Calculated properties

P on C's site near the interface of SiO2 on the polar faces of 4H-SiC, 3.8 Å into the 4H-SiC from interface 1, the Si face, (0001), of 4H-SiC against SiO2 by HSE (remark: one site in one model; one charge is only metastable; this method missed its lab check) -> E(+1/0) − EV in terms of the 4H-SiC valence band edge 3.14 eV, E(0/-1) − EV in terms of the 4H-SiC valence band edge 3.37 eV